Calculations on an Ir-for-N substitution in tantalum nitride (space group P-6m2) with RPBE on r²SCAN geometries (remark: not checked against measurements) yield a dissolution energy of Ir with bulk Ir and N₂ as reference states of 9.25 eV.